According to PBE+U, YLu3V4O16 in C222 has a largest local magnetic moment (spin contribution) of 0.000 μB.